First-principles data

An O atom (bonded to 4 In; 3.39 Å from the defect) at an O vacancy holding one H (charge +1; as H on metal; the missing O was bonded to 3 In; nearest metals In at 2.1 Å, In at 2.2 Å, In at 2.3 Å, In at 3.1 Å and In at 3.2 Å) in a-In2O3 was studied in r2SCAN meta-GGA (remark: such values missed their lab check; a learned potential made the glass), where its quadrupole coupling C_Q of ¹⁷O equals 1.70 MHz and its field-gradient asymmetry η equals 0.35.
The complex formed by an Al substitutional on Si and a Hf substitutional on Si (AlSi–HfSi) in low quartz (SiO2) (charge 0, spin 1/2, about C1 symmetry, nucleus: Hf with 4 O at 1.90 to 2.01 Å, part of the defect, 2.01 Å from the atom with the most spin) was studied in r2SCAN on HSE06 geometries (remark: HSE06, which gave the structure, may spread the hole too far), where its net spin on the atom (in its Voronoi cell) equals -0.005 electrons.
Within RPBE, a dangling bond of O3≡Si• type near the Si(001)/SiO2 interface (3.1 Å into the amorphous SiO2 from interface 1, total charge 0, reaction: Si-Cl + H2O → Si-OH + HCl) (remark: one path at one site in one model; the reactants have a lower arrangement; not checked against measurements) is found to have an energy of the initial state relative to the neutral passivated site alone and H2O in the gas of 0.90 eV.
Within HISS, the complex formed by a Si substitutional on Hf and an interstitial H atom (Si_Hf–H_i) in monoclinic HfO2 (P2_1/c) (net spin 1 μB at charge 0 and 0 μB at charge -1) (remark: one charge is never the lowest (negative U); one vibration describes it poorly; the host also self-traps holes; such barriers missed their lab check, and real ones can be far lower) is found to have a Marcus capture barrier (hole capture at charge -1) of 0.00 eV.
Within LAK on r2SCAN+rVV10 geometries, Br-doped 2H-MoS2 (P63/mmc) with 1.56% of S sites substituted (5.8×10²⁰ cm⁻³) (bulk layered crystal, periodic array of neutral dopants, at the undoped r2SCAN+rVV10 lattice, site symmetry m, no spin-orbit coupling) (remark: not checked against measurements; another form is close in energy, and other methods may prefer it) is found to have a shift of the valence band edge on doping (aligned at the host's cores) of -0.012 eV, a spectral weight kept by the valence band edge of 99 %, a share of the valence band edge on Br of 0.2 %, a spin splitting of the valence band edge (minority minus majority) of 0.022 eV, a shift of the conduction band edge on doping (aligned at the host's cores) of -0.023 eV and a spectral weight kept by the conduction band edge of 75 %.
Randomly placed Re atoms on Ta sites in Ta (Im-3m) (3.0 per 100 lattice sites) was studied in LDA on PBEsol geometries, where its density of states at the Fermi level equals 1.1 states/(eV atom).
gaseous TaO(OH) (name: hydroxooxotantalum) was studied in binary-encounter-Bethe (BEB) theory on G0W0 levels//ωB97X-D3(BJ) (remark: not checked against measurements; spin-contaminated), where its total electron-impact ionization cross section at 8 eV equals 0.0970 Å², its total electron-impact ionization cross section at 10 eV equals 0.726 Å², its total electron-impact ionization cross section at 12 eV equals 1.28 Å², its total electron-impact ionization cross section at 15 eV equals 2.48 Å², its total electron-impact ionization cross section at 20 eV equals 4.38 Å² and its total electron-impact ionization cross section at 30 eV equals 6.73 Å².
a silicon vacancy close to the Si(001)/Si2N2O interface (5.2 Å into the Si from interface 1, at a site bonded to 4 Si) was studied in TASK (remark: one site in one model; one charge is only metastable; a nearby site is lower; a lower state of another sort isn't counted; the same calculation in HSE06 missed its lab check), where its transition level above valence band of Si (+2/+1) equals -0.48 eV and its transition level above valence band of Si (+1/0) equals -0.51 eV.
a free-standing 6-cation-layer (100) slab of body-centred tetragonal P42/mnm ZnO (indexed on a 5.5 × 5.5 × 3.3 Å cell, 2×1 cell, with 2 HF taken up on each face per 36 Å² cell) was studied in r2SCAN+rVV10 (remark: the same calculation in HSE06 missed its lab check; sensitive to the arrangement of H; the k-mesh can miss a band edge), where its ionisation energy (from the bulk band edge, mean of both faces) equals 7.09 eV.
A Ga atom (bonded to 5 O; 3.61 Å from the defect) at an O vacancy holding two H (charge 0; as two H on metals; the missing O was bonded to 2 Ga and 1 Zn; nearest metals Ga at 1.8 Å, Ga at 1.9 Å, Zn at 2.5 Å, Ga at 2.6 Å and Zn at 3.2 Å) in a-InGaZnO (In:Ga:Zn = 1:3:6) was studied in r2SCAN meta-GGA (remark: such values missed their lab check; a learned potential made the glass), where its quadrupole coupling C_Q of ⁷¹Ga equals -15.9 MHz and its field-gradient asymmetry η equals 0.57.
gaseous Se(iPr)Cl (name: chloro(isopropyl)selenium) was studied in binary-encounter-Bethe (BEB) theory on G0W0 levels//ωB97X-D3(BJ) (remark: not checked against measurements), where its total electron-impact ionization cross section at 10 eV equals 0.313 Å², its total electron-impact ionization cross section at 12 eV equals 0.937 Å², its total electron-impact ionization cross section at 15 eV equals 2.90 Å², its total electron-impact ionization cross section at 20 eV equals 6.83 Å², its total electron-impact ionization cross section at 30 eV equals 12.2 Å² and its total electron-impact ionization cross section at 50 eV equals 16.2 Å².
Pd migration by the interstitial mechanism in α-Al2O3 (R-3c) (path: the lowest for long-range travel, charge +2) was studied in DFT (PBEsol) (remark: a change of spin could lower the barrier; not checked against measurements), where its migration barrier equals 2.76 eV and its migration volume (positive if pressure raises the barrier) equals 4.0 Å³.
the gas-phase dissociation La(NMe2)2(OH)⁺ → La(NMe2)2⁺ + OH was studied in ωB97M-V//ωB97X-D3(BJ) (remark: not checked against measurements), where its dissociation energy at 0 K equals 3.26 eV.
Within rev-vdW-DF2, Al(N(CH3)2)2F* on Al-terminated Ni2Al3(10-11) (remark: this method missed its lab check on binding energies) is found to have a harmonic free energy of adsorption at 10 Pa (200 °C) of -1.75 eV, a harmonic free energy of adsorption at 10 Pa (300 °C) of -1.43 eV and a harmonic free energy of adsorption at 10 Pa (400 °C) of -1.11 eV.
Within rev-vdW-DF2, H2O(ads) → OH(ads) + H(ads) on Mo(110) at a (CH3)3CN precoverage of 2.9 nm⁻² (1.75 nm² cell) (remark: not checked against measurements) is found to have a reaction energy (each species adsorbed separately) of -1.59 eV.
Within RPBE, W in place of Si at the Σ9 (CSL) (221)[1-10] symmetric tilt GB of fluorite CoSi2 (one solute atom per 1.27 nm²) (remark: not checked against measurements) is found to have a Rice-Wang change in the work of separation per solute atom (negative if embrittling) (solute at its most stable site on either fracture surface) of 0.58 eV.